First-principles data

Calculations on MnFe₄ [#87] with DFT (r2SCAN) yield a width of the hyperbolic region of 0.00 eV and an interband ε2 averaged over 800–2500 nm of 25.

With DFT (r2SCAN), we obtain for CuZnGa₄ [#140] a width of the hyperbolic region of 0.00 eV and an interband ε2 averaged over 800–2500 nm of 79.

With r2SCAN+U, we obtain for YbFe₂O₄ [#12] a width of the hyperbolic region of 0.85 eV and an interband ε2 averaged over 800–2500 nm of 0.20.

With DFT (r2SCAN), we obtain for LaNiPdSn₂ [#129] a width of the hyperbolic region of 0.00 eV and an interband ε2 averaged over 800–2500 nm of 27.

Calculations on Hf₂Co₃Si [#194] with DFT (r2SCAN) yield a width of the hyperbolic region of 0.00 eV and an interband ε2 averaged over 800–2500 nm of 44.

With DFT (r2SCAN), we obtain for Ba₅YO₆ [#12] a width of the hyperbolic region of 0.00 eV and an interband ε2 averaged over 800–2500 nm of 2.7.

With DFT (r2SCAN), we obtain for Ta₆RhPt₅ [#71] a width of the hyperbolic region of 0.00 eV and an interband ε2 averaged over 800–2500 nm of 22.

Calculations on TbPt₂Sn [#194] with DFT (r2SCAN) yield a width of the hyperbolic region of 0.00 eV and an interband ε2 averaged over 800–2500 nm of 27.